First-principles data

Ge5O3(BO3)2Te4 (C2)
functional: DFT-PBE
mass per unit volume: 2.36 g/cm³
ΔE vs. competing phases: 63 meV atom⁻¹
cohesive energy (E_coh): 4.71 eV/atom

LiOH·4H2O (P1)
functional: DFT-r2SCAN
average volume per atom: 7 Å3/atom